formula, symmetry, functional, remark, result
Lu-Ag-Zn compound Lu2AgZn, Fm-3m, r²SCAN, -, net moment 0.00 μB/atom
Gd5Sc3O12, R-3, r²SCAN, the magnetic order is undecided, net moment 0.00 μB/atom
Ti13Nb4O4N15, P-3m1, r²SCAN, -, energy of formation -1.97 eV/atom
Cu6GaGe (copper gallium germanide), P4/mmm, r²SCAN, -, density 8.87 g/cm³; energy above competing phases 28 meV/atom; cohesive energy 3.79 eV/atom; states at Fermi level 0.30 per eV per atom